Calculated properties

optB88-vdW//r2SCAN+rVV10 gives MoCl5 adsorbed on a full inhibitor layer of aniline (bound by aniline + OH* → C6H6N* + H2O; 2.3 per nm²) on hydroxylated m-ZrO₂(1̄11) surface (4.5 bridging OH/nm²) (1.33 nm² cell) (remark: not checked against measurements) a ΔE_ads for the molecularly adsorbed state (negative = stable) of -1.85 eV. scalar-relativistic r2SCAN gives an isolated pair of neutral Zn and Lu atoms (lowest electronic state found, spin-unrestricted) a N↑ − N↓ at 0.8 Å separation of 3, a N↑ − N↓ at 0.9 Å separation of 3, a N↑ − N↓ at 1 Å separation of 3, a N↑ − N↓ at 1.1 Å separation of 3, a N↑ − N↓ at 1.2 Å separation of 3 and a N↑ − N↓ at 1.3 Å separation of 3. r2SCAN meta-GGA gives an O atom (bonded to 2 In, 1 Ga and 1 Zn; 2.06 Å from the defect) at an O vacancy holding one H (charge -1; as H on metal; the missing O was bonded to 2 In, 1 Ga and 1 Zn; nearest metals In at 1.6 Å, In at 2.0 Å, Zn at 2.2 Å, Ga at 3.3 Å and Ga at 3.4 Å) in am-InGaZnO₄ (remark: such values missed their lab check; a learned potential made the glass; metals trap two of the electrons, and in HSE06 such forms are almost never as stable as charge +1) a ¹⁷O quadrupolar coupling constant C_Q of 1.85 MHz and an asymmetry parameter η of the electric field gradient tensor of 0.40. transition-state theory on r2SCAN+rVV10 gives the reaction Mo(CO)6 → Mo(CO)5* + CO at a full inhibitor layer of methanesulfonic acid (bound by MeSO3H + OH* → CH3SO3* + H2O; 3.4 per nm²), less one molecule per cell, on amorphous SiO2 with 4.1 OH per nm² (1.45 nm² cell, gas at 10 Pa) (remark: not checked against measurements; one patch of a glass that a learned potential made; the slab has a lower form; with estimated vibrations) an E_a(from adsorbed state, 250 °C) in the Arrhenius rate law of 1.49 eV, a log10 of the pre-exponential factor for the reaction from the adsorbed state in s⁻¹ at 250 °C of 13.1, a common logarithm of the forward reaction rate coefficient (per second, from the adsorbed state) at 250 °C of -1.3, a log10(k_−1/s⁻¹) for the reverse step at 250 °C of 11.6, an Arrhenius activation energy for product desorption into the gas phase at 250 °C of 0.15 eV and a log10 of the prefactor of desorption of the gaseous product in s⁻¹ at 250 °C of 13.5.